DFT results

bare α-Al2O3(0001), reaction SiCl4 → SiCl3* + Cl* (dissociative adsorption), 1.37 nm² cell
functional: r²SCAN+rVV10
saddle-point distance R(Si···O) of the bond formed in the reaction: 2.47 Å
saddle-point distance R(Cl···Al) of the bond formed in the reaction: 2.32 Å
TS bond length of the scissile Si-Cl bond: 2.12 Å
transition-state ν_imag (lower bound): 215 cm⁻¹